single Cu adatom at an Co-substituted close-packed step of Cu(100), with every second edge atom replaced by Co
functional: r2SCAN+rVV10
remark: this method missed its lab check on metal adatoms; the added element's arrangement is assumed
adsorption energy of the adatom attached to the step from the lower terrace, free-atom reference (negative = bound): -3.924 eV

lone rhodium adatom at a B step on Rh(111) whose edge has magnesium in every second site
functional: PBEsol
remark: the same calculation in r2SCAN+rVV10 missed its lab check on metal adatoms; the adatom is metastable, as it's lower once it enters or rearranges the surface; the added element's arrangement is assumed
adsorption energy of the adatom attached to the step from the lower terrace, free-atom reference (negative = bound): -5.881 eV

a single Mo adatom at an A step (with a square microfacet) of Ru(0001)
functional: PBEsol
remark: the same calculation in r2SCAN+rVV10 missed its lab check on metal adatoms
adsorption energy of the adatom attached to the step from the lower terrace, free-atom reference (negative = bound): -7.073 eV

single Cu adatom at a triangular-microfacet step edge (B step) on the (111) face of Ir
functional: r2SCAN+rVV10
remark: this method missed its lab check on metal adatoms; the program warned about an electronic state
adsorption energy of the adatom attached to the step from the lower terrace, free-atom reference (negative = bound): -4.359 eV